Computed values

Within HSE, an In vacancy near the In-terminated InAs(001)/HfO₂ interface (1.0 Å into the InAs from interface 2, the lower cation-terminated (001) face of InAs against HfO2, at a site bonded to 2 As + 2 O) (remark: one site in one model; one charge is only metastable; the defect moves or rebonds away from this site; this method missed its lab check; includes rebonding) is found to have a defect transition level above the valence band of InAs for charge -1 → 0, without lattice relaxation after the transition of 0.39 eV, an ionic relaxation energy in charge state 0 after a vertical transition from charge state -1 of 0.30 eV and a ΔQ (0/-1) of 5.4 amu^½ Å.